1. NpS<sub>2</sub>(001) slab in P4/nmm, slab thickness = 7.5 Å: HISS (remark: doubtful: this k-mesh is coarse for a metal) E<sub>vac</sub> − E<sub>F</sub> 5.65 eV
2. PtCuF<sub>6</sub>(10-10) slab in R-3, slab thickness = 7.2 Å: DFT (r2SCAN) largest local magnetic moment (spin contribution) 0.969 μB
3. IrFe<sub>2</sub>Ti in F-43m, neutral Fe-site vacancy (next to 4 Fe and 4 Ti), 32-site supercell: PBEsol+DMFT maximum PM-phase persistent d-shell moment 2.578 μB, maximum instantaneous local moment of a d shell 2.799 μB
4. TaNaN<sub>2</sub> in I-42d, neutral interstitial Ta, 32-site supercell: DFT (PBEsol) (remark: doubtful: the moment doesn't fit the electron count, so bands are partly filled on this k-mesh) total magnetic moment per cell 0.557 μB, largest local magnetic moment (spin contribution) 0.057 μB
5. Zn<sub>5</sub>Mg<sub>3</sub>S<sub>5</sub>Se<sub>3</sub> in Pm, P substitutional on Se (site 3 of 3), 1 out of 6: DFT (r2SCAN) (remark: doubtful: the moment doesn't fit the electron count, so bands are partly filled on this k-mesh) calculated widest gap in the density of states around E<sub>F</sub> 2.019 eV, calculated energy gap between occupied and unoccupied states 0.000 eV
6. Y2Rh3Au in R-3m, Ni substituting for Au, 1 in 4: DFT (PBEsol) N(E) within ~0.4 eV of E<sub>F</sub> 0.775 states/eV per atom
7. Ti<sub>6</sub>N<sub>5</sub>(110) slab in C2/m, slab thickness = 8.5 Å: DFT (r2SCAN) N(E) within ~0.2 eV of E<sub>F</sub> 0.514 states/eV per atom
8. AuPd<sub>8</sub>Fe<sub>2</sub>(100) slab in C2/m, slab thickness = 13.2 Å: DFT (PBEsol) net spin moment 0.82 μ_B/atom